{"formula": "amorphous Ta2O5 surface bearing 4.7 OH groups per nm²", "case": "reaction O-H* + HfCl4 → O-HfCl3* + HCl at a full inhibitor layer of acetylacetone (enol) (bound by Hacac + OH* → C5H7O2* + H2O; 3.1 per nm²), 1.27 nm² cell, gas at 10 Pa", "xc": "transition-state theory on HSE06-D3(BJ)//r2SCAN+rVV10", "remark": "not checked against measurements; one patch of a glass that a learned potential made; the slab has a lower form; with estimated vibrations", "Arrhenius activation energy for reaction from the adsorbed state (250 °C) [eV]": 0.72, "decadic logarithm of the rate coefficient in s⁻¹ for reaction out of the adsorbed state at 250 °C": 6.1, "log10 of the rate constant of the reverse reaction in s⁻¹ at 250 °C": 4.9, "Arrhenius activation energy of the gaseous product's desorption step, 250 °C [eV]": 0.38, "log10 of the desorption rate constant of the gaseous product in s⁻¹ at 250 °C": 11.8, "log10 of the reactive uptake coefficient at 250 °C": 0.0}
{"formula": "bare TiN(100) slab", "case": "reaction triazole → C2H2N3* + H* (by N-H scission, on the surface's metal atoms; triazole = 1,2,4-triazole), 1.16 nm² cell, gas at 10 Pa", "xc": "transition-state theory on rev-vdW-DF2//r2SCAN+rVV10", "remark": "this method missed its lab check on sticking probabilities; with estimated vibrations", "Arrhenius activation energy for reaction from the adsorbed state (250 °C) [eV]": 0.90, "decadic logarithm of the rate coefficient in s⁻¹ for reaction out of the adsorbed state at 250 °C": 4.2, "log10 of the rate constant of the reverse reaction in s⁻¹ at 250 °C": -0.2, "log10 of the reactive uptake coefficient at 250 °C": -3.7}